Within DFT (LDA), a 2D form of Nb2SnMoS8 is found to have an electron work function of 6.16 eV.

A 2D form of ordered SnTe0.5S0.5Se (strained +0.75% along both in-plane axes) was studied in DFT-PBE (remark: doubtful), where its electron work function equals 5.16 eV.